compound & symmetry & method & Rashba-like share of the spin pattern at the bottom of the conduction band (HSE06 hybrid functional) [%] & HSE06 VBM valley splitting [meV] & difference between the minimum direct gap and the fundamental gap (HSE06+SOC) [eV] \\
\hline
tetragonal PbMg3Ga8Sn4N16 & I-4m2, no. 119 & HSE06 with spin-orbit coupling & 0.00 & 0.000 & 1.05 \\